Calculated properties

InGaSSe, sheet, two layers, turned 180°, Se over Ga / PBE+D3(BJ) / E_vac − E_CBM: 4.67 eV
InGaSe₂, sheet / r2SCAN+D3(BJ) (remark: doubtful) / E_vac − E_CBM: 4.33 eV
MoSe2, sheet, two layers, turned 180°, Se over Se / PBE / E_vac − E_CBM: 3.87 eV
WSSe, sheet, two layers, parallel, S over a hollow / HSE06 (remark: doubtful) / E_vac − E_CBM: 3.14 eV